Simulation summary

Crystal, System, Functional, Remark, Binding energy relative to the free atom (positive = bound) [eV]
"a single Sn adatom on Si(100)-(2×1), with one H on each dimer atom", unreacted with the surface, rev-vdW-DF2, the same calculation in r2SCAN+rVV10 missed its lab check; the intact adatom is only metastable; the program warned about an electronic state, 1.14